DFT results

When nisbite (NiSb2) (biaxial ε∥ = +0.8%, (010) plane) is calculated with PET-MAD-S 1.6 (machine-learned potential), the lowest ω_opt(Γ) (< 0 if imaginary) is 81.98 1/cm.

When In2GaAl3P6 (Cm) is calculated with PET-MAD-S 1.6 (machine-learned potential), the lowest ω_opt(Γ) (< 0 if imaginary) is 60.73 1/cm.